{"formula": "amorphous ternary oxide containing gallium and zinc in a mole ratio of 5 to 1", "case": "O atom (of a hydroxyl; neighbours Ga at 1.83 Å (which has 4 O), Ga at 2.06 Å (5 O); H at 0.973 Å; 0.97 Å from the defect) at interstitial H (charge +1; as a hydroxyl; nearest metals Ga at 2.4 Å, Zn at 2.6 Å, Ga at 2.6 Å, Zn at 3.1 Å and Ga at 3.1 Å)", "xc": "LAK ΔSCF on r2SCAN geometries", "remark": "a learned potential made the glass; includes a lasting rearrangement of the glass; without the cell's charged background, about 0.2 eV higher per unit of positive charge", "core-level O 1s binding-energy shift (relative to its element's mean in the defect-free film) [eV]": 1.56}
{"formula": "interstitial B in the subsurface of Ni/Si-terminated NiSi(010)", "case": "cell convention b < a < c, B, 1.7 nm⁻², most stable site located 2.15–4.3 Å under the surface", "xc": "RPBE on rescaled rev-vdW-DF2 geometries", "remark": "the same calculation in rev-vdW-DF2 missed its lab check on pure metals", "absorption energy (B taken from gaseous BH3 minus 3/2 H2, negative if exothermic) [eV]": 0.89, "energy relative to B on the surface [eV]": 1.13}